Calculated properties

[r2SCAN+rVV10] tetragonal TeO2(101) on a C54 RuAl2(111) substrate, coincidence cell 3: ideal work of separation (W_sep) = 2.75 J/m2, shortest nearest-neighbor distance across the interface = 1.78 Å, interface dipole (ID) = -0.0226 eV
[r2SCAN+rVV10] cubic Sc3InN(100) on a tetragonal Ba2HfS4(001) substrate (remark: this method failed a lab check: work of separation): ideal work of separation (W_sep) = 1.19 J/m2
[r2SCAN with HSE06 band edges] Cu/SiO2 gate stack (remark: a learned potential made the glass; doubtful): p-SBH = 5.07 eV
[r2SCAN+rVV10 with HSE06 band edges] P3121 GeO2(10-10) on P63/mmc K3P(0001): hole barrier from GeO2 into K3P = -4.44 eV, electron barrier from K3P into GeO2 = 0.116 eV
[r2SCAN+rVV10 with HSE06 band edges] F-43m ZnTe(110) on Fm-3m BaSe(100): hole barrier from ZnTe into BaSe = 0.847 eV, electron barrier from BaSe into ZnTe = 0.213 eV
[r2SCAN+rVV10 with HSE06 band edges] cubic BaS(100) on top of tetragonal AlInAs2(100) [zincblende (110)]: hole barrier from BaS into AlInAs2 = -1.36 eV, electron barrier from AlInAs2 into BaS = 0.311 eV
[r2SCAN+rVV10 with HSE06 band edges] cubic ZnS(110) contacted by hexagonal TaB2(10-11) (remark: this method failed a lab check: a barrier's change between two metals on one substrate): n-SBH = 1.21 eV, p-SBH = 2.20 eV
[r2SCAN+rVV10 with HSE06 band edges] SnSe2 on ZrS3: electron barrier from ZrS3 into SnSe2 = -0.392 eV